Task: estimate the TASK on r2SCAN geometries result for GaAs (F-43m) with Zr on 6.25% of the Ga sites (1.4×10²¹ cm⁻³) (periodic array of neutral dopants, at the undoped r2SCAN lattice, no spin-orbit coupling) (remark: not checked against measurements).
Answer: ε̄_d(maj) − EV of the Zr d level in the conduction band, majority spin 2.73 eV, lower edge of the majority-spin Zr d band in the conduction band relative to the VBM 2.44 eV, top of the zirconium d level, majority spin, in the conduction band, above the valence band edge 3.03 eV, electron filling of the spin-majority Zr d-derived level in the conduction band 0.0 % and PDOS weight on Zr of the majority-spin Zr-d conduction-band level 35 %